Calculated properties

crystal  case  functional  remark  result
bare Si0.5Ge0.5(100), with buckled dimers (p(2×2))  S atom (in SH; bonded to H, and to Si of the surface) of reacted H2S (split into SH (on Si) and H (on Ge)), coverage 0.82 per nm²  PBEsol ΔSCF on r2SCAN+rVV10 geometries  its lab check passed, but had no case like this; one random arrangement of the alloy; other products may be lower  S 2p3/2 XPS binding energy referred to the vacuum level of the surface before adsorption and calibrated to a single measured peak 167.15 eV
2×1-reconstructed Si(100) slab with both atoms of every dimer singly Cl-terminated  S atom (in O2S; bonded to 2 O, and to Si of the surface) of reacted SO2 (inserted into a surface Si-Si bond), coverage 0.85 per nm²  HSE06 ΔSCF on r2SCAN+rVV10 geometries  its lab check passed, but had no case like this; other products may be lower; less sure, as electrons probably drifted into a level that the hole pulls down  S 2p3/2 XPS binding energy referred to the vacuum level of the surface before adsorption and calibrated to a single measured peak 171.11 eV
hydroxylated monoclinic ZrO2(-111), with 4.5 bridging OH per nm²  S atom (bonded to H and C, and to Zr of the surface; donating an H bond to O) of intact adsorbed EtSH, coverage 0.75 per nm²  HSE06 ΔSCF on r2SCAN+rVV10 geometries  its lab check passed, but had no case like this; at best metastable, as a reacted form is lower  S 2p3/2 XPS binding energy referred to the vacuum level of the surface before adsorption and calibrated to a single measured peak 168.22 eV
OH-terminated α-cristobalite SiO₂(101) bearing 4.9 single Si–OH groups per square nanometer  S atom (in CH3O3S; bonded to 3 O and C) of the adsorbed product of the step OH* + MeSO3H → O3SMe* + H2O, coverage 0.61 per nm²  PBEsol ΔSCF on r2SCAN+rVV10 geometries  its lab check passed, but had no case like this; the product may have lower forms  S 2p3/2 XPS binding energy referred to the vacuum level of the surface before adsorption and calibrated to a single measured peak 174.46 eV
gaseous benzenethiol (PhSH)  S atom (bonded to H and C), isolated molecule  PBEsol ΔSCF on r2SCAN+rVV10 geometries  -  S 2p3/2 binding energy (referenced to the vacuum level, calibrated to one measured line) 169.44 eV; shift in S 2p3/2 core ionisation energy relative to sulfur attached to 2 H in H₂S gas -0.76 eV
hydroxylated β-Ga₂O₃(010) surface with 5.8 terminal and 5.8 bridging OH groups per nm²  S atom (in C2H5S; bonded to C, and to Ga of the surface; accepting an H bond from O) of the adsorbed product of the step OH* + EtSH → SEt* + H2O, coverage 0.73 per nm²  PBEsol ΔSCF on r2SCAN+rVV10 geometries  its lab check passed, but had no case like this; the product may have lower forms  S 2p3/2 XPS binding energy referred to the vacuum level of the surface before adsorption and calibrated to a single measured peak 166.90 eV
clean surface of InGaZnO₄ in the amorphous phase  S atom (bonded to H and C, and to Ga of the surface) of intact adsorbed EtSH, coverage 0.86 per nm²  PBEsol ΔSCF on r2SCAN+rVV10 geometries  its lab check passed, but had no case like this; one small patch, and a learned potential made the glass; at best metastable, as a reacted form is lower  S 2p3/2 XPS binding energy referred to the vacuum level of the surface before adsorption and calibrated to a single measured peak 169.41 eV
bare monoclinic HfO2(001)  S atom (in C2H5S; bonded to C, and to 2 Hf of the surface) of reacted EtSH (split into C2H5S (on Hf) and H (on O)), coverage 0.95 per nm²  r2SCAN ΔSCF on r2SCAN+rVV10 geometries  its lab check passed, but had no case like this; the surface is metastable, as it has a lower form; other products may be lower  S 2p3/2 XPS binding energy referred to the vacuum level of the surface before adsorption and calibrated to a single measured peak 167.31 eV
β-Si3N4(0001) with 6.0 NH2 and 6.0 NH per nm²  S atom (in CH3O3S, which has no bond to the surface; bonded to 3 O and C; accepting an H bond from N) of reacted MeSO3H (split into CH3O3S (with no bond to the surface) and H (on N)), coverage 0.67 per nm²  HSE06 ΔSCF on r2SCAN+rVV10 geometries  its lab check passed, but had no case like this; other products may be lower  S 2p3/2 XPS binding energy referred to the vacuum level of the surface before adsorption and calibrated to a single measured peak 171.93 eV
Ru(0001) surface with a 1/4 ML p(2×2) oxygen adlayer in hcp hollow sites  S atom (in F3S, which has no bond to the surface; bonded to 3 F) of reacted SF6 (split into F3S (with no bond to the surface) and 3 × F (on Ru)), coverage 0.99 per nm²  PBEsol ΔSCF on r2SCAN+rVV10 geometries  its lab check passed, but had no case like this; other products may be lower; a charge-transfer final state, so the main line may lie higher  EB(S 2p3/2) (EF = 0, calibrated to one experimental line) 168.15 eV
clean (101̄0) surface of GaN  S atom (in SH; bonded to H, and to Ga of the surface) of reacted H2S (split into SH (on Ga) and H (on N)), coverage 1.01 per nm²  PBEsol ΔSCF on r2SCAN+rVV10 geometries  its lab check passed, but had no case like this; other products may be lower  S 2p3/2 XPS binding energy referred to the vacuum level of the surface before adsorption and calibrated to a single measured peak 167.05 eV
adsorbate-free Mo(110)  S atom (bonded to 3 O and C) of intact adsorbed MeSO3H, coverage 0.89 per nm²  PBEsol ΔSCF on r2SCAN+rVV10 geometries  its lab check passed, but had no case like this; at best metastable, as a reacted form is lower  EB(S 2p3/2) (EF = 0, calibrated to one experimental line) 169.07 eV
single-layer MoS₂ with an amorphous Al₂O₃ overlayer  mean line of the regular S atoms inside the monolayer MoS2 in a stack  PBEsol ΔSCF on HSE06+D3(BJ) geometries  one small model of the interface  core-level S 2p3/2 binding energy (from the valence band maximum of monolayer MoS2, calibrated to one measured line) 161.31 eV
bare Ir(111)  S atom (bonded to H and C, and to Ir of the surface) of intact adsorbed EtSH, coverage 0.98 per nm²  r2SCAN ΔSCF on r2SCAN+rVV10 geometries  its lab check passed, but had no case like this  EB(S 2p3/2) (EF = 0, calibrated to one experimental line) 163.56 eV
SiO2 on Si(001) (model 2)  added S atom (bonded to 2 Si at 2.10 to 2.16 Å with an angle of 103°; 0.9 Å into the Si from the interface) at a regular Si-Si bond with added S (charge 0; 1.6 Å into the Si from the interface) in a stack  r2SCAN ΔSCF on HSE06 geometries  atoms' shifts narrowly missed their lab check; one small model of the interface; the passivant doesn't stay bonded at the defect; the named bond stays whole, and another breaks  EB(S 2p3/2) relative to the Si VBM, calibrated with one experimental line 161.51 eV
adsorbate-free W(110)  S atom (in FS; bonded to F, and to 3 W of the surface) of reacted SF6 (split into FS (on W) and 5 × F (on W)), coverage 0.88 per nm²  r2SCAN ΔSCF on r2SCAN+rVV10 geometries  its lab check passed, but had no case like this; other products may be lower  EB(S 2p3/2) (EF = 0, calibrated to one experimental line) 162.71 eV